Simulation summary

| Compound | Symmetry | Functional | Shear modulus [GPa] | Young's modulus [GPa] | experiment |
|---|---|---|---|---|---|
| tetragonal BaMoO$_{4}$ | - | r2SCAN+U+rVV10 | 27 | 71 | - |
| M-GdNbO$_{4}$ | - | r2SCAN | 59 | 156 | - |
| Ba$_{3}$O$_{8}$Tc$_{2}$ | R-3m | r2SCAN | 27 | 71 | - |
| ScNi | Pm-3m | r2SCAN+rVV10 | 51 | 134 | - |
| Ag$_{8}$Al$_{4}$Sr | I4/mmm | r2SCAN+rVV10 | 33 | 90 | - |
| Ca$_{2}$Pt$_{2}$Sb | Immm | r2SCAN | 38 | 100 | - |
| InTaO4 | Pbcn | r2SCAN | 102 | 264 | - |
| Co$_{2}$FeMn | P4/mmm | r2SCAN | 118 | 293 | - |
| Hf$_{5}$Si$_{3}$ | P6$_{3}$/mcm | r2SCAN | 96 | 237 | - |
| As$_{2}$Cs$_{2}$Zr | Ibam | r2SCAN | 5 | 15 | - |
| MnN$_{2}$O$_{6}$ | Pa-3 | r2SCAN | 10 | 27 | - |
| tetragonal perovskite O$_{3}$PbTi | - | PBEsol | 41 | 104 | Young's modulus 81 GPa (298 K) |
| GaHgInO$_{4}$ | Imma | r2SCAN | 48 | 131 | - |
| Cr$_{2}$MnNa$_{2}$O$_{6}$ | C2/m | r2SCAN+U | 68 | 169 | - |
| In3Te | Imma | r2SCAN+rVV10 | 9 | 24 | - |
| CCoNd$_{2}$ | Immm | r2SCAN | 28 | 72 | - |